Crystal, Case, Method, Remark, Log10 of the forward rate constant in s⁻¹ (200 °C), Log10 of the forward rate constant in s⁻¹ (300 °C), Log10 of the forward rate constant in s⁻¹ (400 °C)
ligand-dissociation step Rh(cyclo[C(CHCH3)CHCHCHCH])* ⟶ Rh* + cyclo[C(CHCH3)CHCHCHCH]* at the Rh(211) surface, -, harmonic transition-state theory on RPBE//rev-vdW-DF2, "an adsorbate's ring lies on the surface, and has nearly left its metal; close to its periodic image, so may depend on the cell's size", 7.5, 8.5, 9.1
reaction Ir(Me-amd)(CO)2* → Ir(CH3NC(CH3)NCH2)(CO)2* + H* on Ir(111) precovered with 11.2 Al per nm², "1.61 nm² cell, Me-amd: N,N'-dimethylacetamidinate", harmonic transition-state theory on rev-vdW-DF2, "this method missed its lab check on clean surfaces' barriers; the surface itself rearranges; an adsorbed state may be short-lived; the barrier may be far too high, as the path may not begin at the reactant's lowest pose; the search may have missed a lower arrangement of the layer; only an estimate, as no saddle converged; may be too fast, as any rise to the separated fragments isn't counted", -0.6, 1.8, 3.5